4H-SiC (P63mc), C on Si's site next to Sc on Si's site, 4H polytype, charge 0, spin 1/2, on the hexagonal site of Si and the quasi-cubic site of Si, about Cs symmetry, nucleus: Sc with 4 C at 2.10 to 2.23 Å, part of the defect, 3.0 Å from the atom with the most spin | r2SCAN on HSE06 geometries (remark: transition-metal guests' couplings missed their lab check) | isotropic ⁴⁵Sc hyperfine coupling constant A<sub>iso</sub> 4.03 MHz | anisotropic hyperfine constant b of ⁴⁵Sc (A∥ = a + 2b) 1.55 MHz
transition state of nitrogen in-diffusion at the Ni–Si-terminated NiSi(010) surface, axes b < a < c, the most weakly bound atom of an adsorbed layer of 5.2 N atoms/nm² (3 per cell), with the others left on the surface, between its most stable site up to 2.15 Å deep and that 2.15 to 4.3 Å deep | rev-vdW-DF2 | z(N) − z(top atoms of clean surface) -2.67 Å | d<sub>min</sub>(N–Si) 1.77 Å | d<sub>min</sub>(N–Ni) 1.89 Å | distance from N to its nearest N neighbor in the adlayer 4.19 Å | net Bader charge of N -1.90 e